DFT results

formula, symmetry, system, functional, remark, result
K3AgCl4, Cmmm, -, r²SCAN+D4, doubtful, orientationally averaged effective hole mass (harmonic average) 4.500 mₑ
CaZn2In, Fm-3m, -, PBEsol, -, unscreened plasma energy averaged over polarisation directions 6.752 eV; orientationally averaged ρλ figure of merit 11.89 10⁻¹⁶ Ω m²; ν_H 0.290; longitudinal sound velocity v_l (polycrystalline) 3.771 km s⁻¹; isotropic aggregate V_S 2.050 km s⁻¹; Debye characteristic temperature from elastic data 252.0 K
K2CaH3F, Immm, biaxially strained by +0.5% in the (001) plane, PBEsol, without LO-TO splitting, highest Γ-point phonon frequency 1251 cm^-1
ZnIn2GeO6, R-3, on the lattice of ZnIn2SiO6, LDA, -, computed direct band gap 1.545 eV
Sc2CuAl3, Cm, -, r2SCAN, -, formation enthalpy -0.48 eV per atom
Mo3SSe4Te, Cm, -, rVV10, -, formation enthalpy -0.57 eV per atom
Pd5Au, P4/mmm, -, HSE06, doubtful: it relaxed to a cell whose proportions differ from the given one's by over 8%; without LO-TO splitting, highest Γ-point phonon frequency 224 cm^-1
NaO, P-6m2, -, r2SCAN, -, highest Γ-point phonon frequency of the simulation cell 775.2 cm^-1
Hf6TeSe3, Amm2, "ε_biax = +1.5% in the (001) plane, all other strains zero", rVV10, -, lowest optical phonon frequency at Γ (imaginary shown as negative) 61.81 cm^-1
Pd4SiGe, Imma, -, PBEsol, without LO-TO splitting, highest Γ-point phonon frequency 408 cm^-1
LiZrPtGa, F-43m, "ε_biax = +4.5% in the (001) plane, all other strains zero", r2SCAN, -, computed electronic band gap 1.29 eV
TlGaPBi, Cc, -, LDA, -, formation enthalpy 0.04 eV per atom